First-principles data

ordered InP0.5As0.5 (space group #160), (11-20) facet, 8.5 Å thick layer; DFT-LDA (remark: doubtful: it includes the strain energy of another functional's geometry); surface formation energy: 0.71 J m-2
orthorhombic MgSiN2, neutral silicon vacancy (V_{Si}), simulation box of 32 atoms; PBE+D3(BJ) (remark: doubtful: the moment doesn't fit the electron count, so bands are partly filled on this k-mesh); M_tot per cell: 2.979 μ_B; maximum atom-resolved spin moment: 0.502 μ_B
Pb5SSe2Te2 (space group R3m), (11-20) surface, 6.6 Å film; DFT (PBEsol); IP: 4.58 eV
hcp Ru; DFT-LDA; density of states within about 0.4 eV of the Fermi energy: 0.842 states/eV per atom
K2S3 (space group #36), (100) facet, 14.3 Å thick layer; revPBE (remark: doubtful: it includes the strain energy of another functional's geometry); surface formation energy: 0.17 J m-2
skutterudite LaOs4As12, neutral osmium on the arsenic site (Os_{As}), 34-atom simulation cell, with respect to the elemental phases; rev-vdW-DF2 (remark: doubtful: it includes the strain energy of another functional's geometry); formation enthalpy: 2.50 eV
SrCaF4 (space group P4/mmm); PBE+D3(BJ); volume per atom: 15.3 Å^3/atom
Hf2Ti3CN4 (space group #160), substitutional boron impurity at the nitrogen site (B_{N}) (site 3 of 4), doped with 25% boron; DFT (PBE) (remark: doubtful: the average over energy may be far from the value at the Fermi level itself, and can even change the other way); density of states within about 0.4 eV of the Fermi energy: 0.365 states/eV per atom
Ba3NBi (space group #194), (10-10) facet, 6.7 Å thick layer; DFT (PBE); surface formation energy: 0.35 J m-2
InBi (space group #129), (001) facet, 19.6 Å thick layer; revPBE (remark: doubtful: it includes the strain energy of another functional's geometry); surface formation energy: 0.08 J m-2
BiSbSe2Te, isolated sheet; DFT (r2SCAN); electron affinity χ: 4.72 eV
HfZr2S2Se4 (space group #156); DFT (PBEsol); computed highest occupied to lowest unoccupied eigenvalue gap: 0.085 eV
Cs2FI (space group R-3m), (11-20) surface, 9.6 Å film; DFT (PBEsol); computed energy gap: 3.50 eV
Zr6P2O (space group #12), neutral phosphorus vacancy (V_{P}), 27-atom simulation cell, with respect to the elemental phases; PET-OMat-S (machine-learned potential); formation enthalpy: 4.25 eV
HfSnSSe3 (space group #156), substitutional tellurium impurity at the sulfur site (Te_{S}), 1/4 substitution; DFT-LDA (remark: doubtful: it includes the strain energy of another functional's geometry); substitution energy E_sub: 0.91 eV
PbMgO2 (space group #129), (100) facet, 4.8 Å thick layer; PBE+D3; surface formation energy: 1.51 J m-2
ordered Sn0.5Ge0.5Se2, isolated sheet; HSE03; computed energy gap: 0.72 eV
ZrSnTe4 (space group P-3m1), Sb substituting for Sn, 1 in 4; PBE+D3(BJ); unit-cell edge length a: 3.990 Å; c lattice constant: 13.00 Å; ⟨d⟩ from the doped site to its 6 NNs: 2.971 Å; change in cell volume per atom: -0.099 %
Hf3TaSSe7, isolated sheet; DFT (PBE) (remark: doubtful); density of states within about 0.4 eV of the Fermi energy: 0.306 states/eV per atom
Ba3Al2Si2, (010)-oriented slab, ca. 10 Å thick, outermost barium exchanged for lanthanum; DFT (PBE); density of states within about 0.2 eV of the Fermi energy: 0.736 states/eV per atom
Cs3P2Br4Cl5 (space group #1); SevenNet-0 (machine-learned potential); isotropic aggregate VS: 0.884 km/s; Debye characteristic temperature from elastic data: 88.45 K
Nb3VC2 (space group #156), (11-20) facet, 9.3 Å thick layer; PET-OMAD-S (machine-learned potential); surface formation energy: 3.05 J m-2
AlBNAs (space group #187); PBEsol+D3(BJ); volume per atom: 14.6 Å^3/atom
Co2Cu (space group #12), (100) facet, 9.0 Å thick layer; DFT-LDA; workfunction: 4.66 eV